Computed values

AuKTe<sub>2</sub> in P4/mbm, gold-197 Mössbauer spectra by r²SCAN+rVV10 => gold quadrupole splitting Δ 2.85 mm/s, electric field gradient V<sub>zz</sub> at Au 26.5 ×10²¹ V/m², η of the EFG at Au 0.29
DyIrSi in Pnma, iridium-193 Mössbauer spectra by DFT-r2SCAN => iridium quadrupole splitting Δ -2.49 mm/s, electric field gradient V<sub>zz</sub> at Ir -14.1 ×10²¹ V/m², η of the EFG at Ir 0.96